Computed values

- the first transition state in the aqueous cleavage of the Ge-H bond of GeH3-H by OH⁻ with N(CH3)4⁺, 3 further explicit waters, etchant at 1 mol/L, its parts already together, associative path; at this point: Ge-O forms: ωB97M-V/SMD//B3LYP-D4 (remark: the vibrations don't confirm a saddle) Wiberg index of the scissile Ge–H bond to the leaving group 0.77, IAO-derived charge of the germanium center 0.47 e, IAO partial charge of the leaving hydrogen atom -0.25 e, Wiberg bond order (WBO) of the forming germanium–oxygen bond 0.26
- ordered Hf<sub>0.5</sub>Zr<sub>0.5</sub>O<sub>2</sub> (space group Pc), carbon–tungsten complex (C<sub>O</sub>–W<sub>Hf</sub>), polar orthorhombic phase, Hf and Zr in alternate (001) planes, charge -2, on the O site with 2 Hf at 2.13 to 2.25 Å and 2 Zr at 2.13 to 2.26 Å, atom: Hf with 6 O at 2.08 to 2.21 Å and 1 C at 2.25 Å, 2.2 Å from the defect: r²SCAN ΔSCF (remark: such values missed their lab check, which had only other elements; the frozen core may make Hf's shifts 10 to 20% too large) Hf 4f BE shift due to initial-state effects, relative to the perfect lattice -0.57 eV
- A-La<sub>2</sub>O<sub>3</sub>, hafnium–nitrogen complex (Hf<sub>La</sub>–N<sub>O</sub>), charge +1, spin 1/2, on the O site with 6 La at a mean 2.73 Å, about C1 symmetry, nucleus: O with 4 La at 2.36 to 2.48 Å, 4.88 Å from the atom with the most spin: DD-PBE0 on HSE06 geometries (remark: this charge is never the stable one) ¹⁷O A<sub>iso</sub> -4.68 MHz, ¹⁷O anisotropic HFCC A<sub>aniso</sub> (A∥ = A<sub>iso</sub> + 2A_aniso) -2.05 MHz, ¹⁷O nuclear quadrupole coupling e²Qq/h -0.69 MHz, net unpaired spin inside the atomic Voronoi polyhedron 0.012 electrons
- alpha-cristobalite SiO<sub>2</sub> (101) surface, single silanol coverage 4.9 /nm², reaction O-VCl3* + NH3 → O-VCl2(NH2)* + HCl (co-reactant's ligand exchange; following O-H* + VCl4 → O-VCl3* + HCl; the grafted V is bonded to one O and one OH of the surface), cell cross-section 1.63 nm² parallel to the surface: r²SCAN+rVV10 transition-state interatomic distance of the V–N bond made in the reaction 1.90 Å, transition-state interatomic distance of the H–O bond made in the reaction 1.03 Å, transition-state interatomic distance of the H–Cl bond made in the reaction 1.44 Å, TS bond length of the N–H bond that is cleaved 1.68 Å, TS bond length of the O–H bond that is cleaved 1.36 Å, TS bond length of the V–Cl bond that is cleaved 2.59 Å
- polar orthorhombic (Pca21) ZrO<sub>2</sub> with Y on 6.25% of the cation sites and Cl on 3.12% of the anion sites, zero stress, one Zr<sub>30</sub>Y<sub>2</sub>O<sub>62</sub>Cl<sub>2</sub> SQS supercell, coherent switching, oxygen moving across the cation planes, Pbcm pathway: r²SCAN (remark: not checked against measurements) polarisation switching barrier 116.5 meV per formula unit, ΔE between final and initial polarization states, E<sub>final</sub> − E<sub>initial</sub>, with dopants kept on their original sites 1.8 meV per formula unit, spontaneous polarization P<sub>s</sub> (half the switched charge along c) 63.7 μC/cm2
- O vacancy–N complex near the amorphous Al<sub>2</sub>O<sub>3</sub>/bixbyite In<sub>2</sub>O<sub>3</sub>(001) interface, in bixbyite In<sub>2</sub>O<sub>3</sub>, 4.7 Å from interface 1: HSE06 (remark: one site in one model; a metastable level; this method missed its lab check) +3/+2 ionization level above the VBM of bixbyite In<sub>2</sub>O<sub>3</sub> 1.36 eV
- Al–Cl bond scission in adsorbed Al(CH<sub>3</sub>CH(CH<sub>2</sub>)CH<sub>3</sub>)Cl on Al-terminated D023-ZrAl<sub>3</sub>(110), giving Al(CH<sub>3</sub>CH(CH<sub>2</sub>)CH<sub>3</sub>)* + Cl*: RPBE//rev-vdW-DF2 (remark: this method puts whole depositions too far uphill) reaction energy for separately adsorbed reactants and products -0.04 eV
- HfSSe (S-Hf-Se from the bottom) on HfS<sub>2</sub> bilayer midway between AbC AbC and AbC BcA stacking, stacking listed bottom to top, anions in uppercase, layers strained to a common in-plane lattice constant: rev-vdW-DF2 (remark: not checked against measurements; sensitive to the choice of valence shells) relative stacking energy (AbC AbC taken as zero) 26.06 meV per unit cell, van der Waals gap (distance between facing atomic planes) 3.103 Å
- CuAl<sub>2</sub> (space group I4/mcm), freestanding 0.99-nm-thick (110)-oriented thin film, 9-atomic-layer slab with two Al-terminated surfaces, each cleaved 1.35 Å above the underlying Al layer, top side carrying an ordered Cl adlayer of 4.9 × 10¹⁴ atoms/cm²: RPBE on rescaled r²SCAN geometries (remark: this method missed its lab check on elements' work functions) (Φ<sub>top</sub> + Φ<sub>bottom</sub>)/2 4.38 eV
- 2H-MoS<sub>2</sub>, carbon–vacancy complex (C<sub>S</sub>–V<sub>S</sub>), 2H polytype, at the measured lattice, charge -1, Cs but nearly C3v symmetry, local vibrational mode: the 2nd highest of 3: PBEsol ω<sub>harm</sub> 707 cm-1
- bare (001) surface of monoclinic HfO<sub>2</sub>, surface Hf atom (bonded to 5 O, and to O of the adsorbate; 0.8 Å below the adsorbate-free surface's top heavy atom) beside intact adsorbed N2O, adsorbate coverage of 0.95 per nm²: r²SCAN+rVV10 (remark: the surface is metastable, as it has a lower form) smallest bond length d(Hf–O) 2.01 Å, maximum Hf–O bond length 2.28 Å, d(Hf–O_ads) 2.26 Å
- β-ZrF<sub>4</sub> (-111) surface, reaction Zr* + 4 F* + H2(g) → Zr vacancy + ZrHF3(g) + HF(g) at a top Zr atom (originally bonded to 6 F), simulation cell with a 1.80 nm² cross-section parallel to the surface: ωB97M-V//r²SCAN+rVV10 (remark: r2SCAN+rVV10 missed its lab check on which materials etch) ΔE<sub>rxn</sub> per atom removed (overall reaction) 4.86 eV